Simulation summary

| formula | symmetry | system | theory | result |
|---|---|---|---|---|
| PbCd2SnSe4 (lead cadmium tin selenide) | #5 | - | r2SCAN | mass density 7.011 g/cm3; mean distance to the closest neighbouring atom 2.873 Å; a 8.363 Å; b 16.68 Å; lattice parameter c 7.206 Å; cell angle beta (conventional cell) 125.2 ° |
| CoPd2Ni6 | C2/m | - | PBEsol | a 10.72 Å; b 3.557 Å; lattice parameter c 5.681 Å; mass density 10.09 g/cm3; mean distance to the closest neighbouring atom 2.461 Å; cell angle beta (conventional cell) 108.4 ° |
| Bi2SeO6 | #68 | - | r2SCAN | strong-absorption onset (α = 10 μm⁻¹) 3.982 eV; reflectance at 589 nm 16.78 %; RI at 589 nm 2.388; extinction coefficient at 589 nm 0.000; RI at 193 nm 2.387; extinction coefficient at 193 nm 1.379 |
| HfGeSe4 | I41/a | - | vdW-DF-C09 | D(E) averaged from about 0.4 eV below to about 0.4 eV above EF 0.292 states/eV per atom |
| ordered Ga0.4Al0.3In0.3P0.4Sb0.6 | #8 | - | r2SCAN | calculated direct band gap 0.300 eV |
| intermetallic Zr2ZnAl | #123 | - | LDA | frequency of the lowest Γ-point optical mode (negative values denote imaginary frequencies) 130.2 cm-1 |
| Ta4WC4 (tantalum tungsten carbide) | #87 | - | MACE-MPA-0 (machine-learned potential) | K0 304 GPa |
| MnSbS2Br | #12 | -1% biaxial strain in the (001) plane | LDA | calculated band gap 0.31 eV |